Simulation summary

We ran DFT-r2SCAN on the (110) face of Ba₂YNbO₆ (BYNO) (Fm3̄m, #225) (film 8.9 angstroms in thickness) and found that its valence band maximum below the vacuum level is 5.50 eV.

When ordered ZnGe₀.₅Sn₀.₂₅Si₀.₂₅N₂ (P1, #1) is calculated with DFT-PBE, the mean nearest-neighbour (NN) distance of tin for a coordination number of 4 is 2.066 Å.